DFT results

LAK on r2SCAN geometries gives bulk ZnO (P63mc) in which bismuth occupies 6.25% of the zinc positions (impurity density 2.6×10²¹ cm⁻³) (without spin-orbit coupling, periodic arrangement of neutral dopant atoms, undoped bulk r2SCAN cell dimensions) (remark: the same calculation in HSE06 missed its lab check) a rise of the absorption edge (undoped host with as many electrons in rigid bands) of 1.965 eV, an optical effective mass (undoped host with as many electrons in rigid bands) of 0.579 m_e and a unscreened plasma energy (undoped host with as many electrons in rigid bands) of 2.51 eV.